When IrI adsorbed on Si-terminated IrSi(011) (axes b < a < c) is calculated with rev-vdW-DF2, the minimum bond length from adsorbed-species iridium to surface silicon is 2.24 Å, the shortest bond between an Ir atom of the adsorbate and an Ir atom of the surface is 2.63 Å, the minimum bond length from adsorbed-species iodine to surface iridium is 3.20 Å and the d_Ir–I of the adsorbed species is 2.59 Å.